Computed values

Calculations on a two-dimensional structure of molybdenum(IV) selenide (+3% biaxial strain in its plane) with PET-MAD-S 1.6 (machine-learned potential) yield a strain energy per atom of 20.18 meV atom⁻¹ and a mean normal membrane stress (tension positive) of 3.196 N/m. Calculations on orthorhombic ordered WS$_{0.5}$Se$_{1.5}$ (Pmn2$_1$) (+5.4% shear strain between [100] and [010]) with DFT (LDA) (remark: doubtful: the k-points may have missed a band edge, or a crossing of bands) yield a calculated band gap E$_g$ of 0.9 eV. With DFT (LDA), we obtain for YVSe4 (P-6m2) a calculated band gap E$_g$ of 0.0 eV. With GLLB-SC, we obtain for a sheet of VReSe4 (on the lattice of VReS4) a harmonic mean of the directional hole effective masses of 1.170 mₑ. Calculations on monoclinic HfZrTiSiO$_8$ (P2) (-2% biaxial strain in the (100) plane) with DFT (PBEsol) yield a strain energy per atom of 6.975 meV atom⁻¹ and a mean in-plane stress σ$_∥$ (positive = tensile) of -4.517 GPa. With PBE0@PBE, we obtain for monoclinic ordered Sn$_{0.75}$Si$_{0.25}$O$_2$ (C2/m) a calculated minimum direct energy gap of 3.493 eV. With DFT (PBEsol), we obtain for TaSbO5 (Cmcm) (remark: doubtful) a c of 7.426 Å. With DFT (PBEsol), we obtain for orthorhombic VSi (Cmmm) a N(E) within ~0.2 eV of E$_F$ of 0.725 states/eV per atom. In experiments on SiO2 (phase not stated), the band gap is 9.1 eV (298 K). Calculations on low cristobalite (silicon(IV) oxide) with DFT (PBE) yield a calculated band gap E$_g$ of 5.5 eV. Calculations on Fe4CoPd5 (P4/mmm) with AM05 yield a total magnetic moment per atom of 1.5 μB/atom. Experimentally, K (bcc, Im-3m) has a band gap of 0 eV (a metal, no gap). With PBE+D3(BJ), we obtain for rhombohedral elemental potassium (R$\bar{3}$m) a calculated band gap E$_g$ of 0.0 eV. With PBE+D3(BJ), we obtain for trigonal Ag$_2$ZnSiSe$_4$ (P$\bar{3}$m1) an average volume per atom of 22 Å³/atom. Calculations on β-YPS with DFT (PBE) yield an electron effective mass m* of 0.52 mₑ. Calculations on orthorhombic ScCuOTe (Pmm2) (+3% biaxial strain in the (001) plane, other dimensions held) with DFT (PBE) yield a strain energy per atom of 22.96 meV atom⁻¹ and a mean in-plane stress σ$_∥$ (positive = tensile) of 6.112 GPa. With DFT (LDA), we obtain for monoclinic molybdenum sulfoselenide (C2/m) (+2% biaxial strain in the (100) plane) an average volume per atom of 19 Å³/atom. With DFT (PBE), we obtain for InGa2AlO6 (R3) a harmonic mean of the directional hole effective masses of 1.706 mₑ, a Voigt–Reuss–Hill shear modulus of 84.97 GPa, a Hill Young's modulus E$_H$ of 220.9 GPa, an elastic constant C$_{11}$ of 342.0 GPa and an elastic constant C$_{12}$ of 150.2 GPa. Calculations on a two-dimensional structure of ordered Ge$_{0.5}$Sn$_{0.5}$S$_2$ with PET-OMAD-S (machine-learned potential) (remark: without LO-TO splitting) yield a top zone-centre optical mode of 379 1/cm. With DFT (PBE), we obtain for a two-dimensional structure of tantalum(IV) selenide (+1.5% uniaxial strain along a shortest lattice vector) a minimum optical phonon frequency ω$_{min}$ at the Γ point (imaginary modes negative) of 129.2 1/cm. With LAK, we obtain for trigonal holmium oxide telluride (P$\bar{3}$m1) (remark: doubtful) a N(E) within ~0.2 eV of E$_F$ of 0.347 states/eV per atom and a spin polarisation near the Fermi level of -73.03 %. With DFT (r2SCAN), we obtain for orthorhombic Ag$_4$CuPdIn$_2$ (Pmm2) an average volume per atom of 17 Å³/atom. With r2SCAN+D3(BJ), we obtain for cubic copper monoiodide (Fm$\bar{3}$m) (remark: doubtful) a N(E) within ~0.2 eV of E$_F$ of 0.138 states/eV per atom. With DFT (PBEsol), we obtain for rhombohedral Li$_8$HfO$_6$ (R$\bar{3}$) (-1.5% biaxial strain in the (0001) plane) an average volume per atom of 9 Å³/atom. Calculations on rhombohedral HfNaTeSe (R3m) (at 8 GPa) with DFT (PBEsol) yield a lattice parameter a of 3.713 Å, a c of 21.38 Å, a volumetric mass density of 7.962 g cm⁻³ and a mean nearest-neighbour distance of 2.711 Å. Calculations on monoclinic Pb$_2$Sn$_3$C$_5$ (C2) with MACE-MPA-0 (machine-learned potential) yield a bulk modulus of 81 GPa.